Calculated properties

Compound, Space group, Case, Functional, Result
Ba3Ag7In2, R-3m, -, r²SCAN, elastic Debye temperature 142.0 K
La3Ti4O12, "Amm2, #38", "neutral oxygen-site vacancy (V(O)) (site 4 of 5), 38-atom simulation cell", r²SCAN, density of states within about 0.4 eV of the Fermi level 0.321 states/eV per atom
SnSTe, "R3m, #160", "neutral sulfur-site vacancy (V(S)) (site 2 of 2), supercell size: 24 atoms, reference: pure elements", GGA-PBEsol, formation energy 1.05 eV
Mg2MnGaN4, "Pmn2_1, #31", "neutral nitrogen-site vacancy (V(N)) (site 3 of 3), 32-atom simulation cell", r²SCAN, net spin moment of the cell 9 μB; largest spin moment on one atom 2.334 μB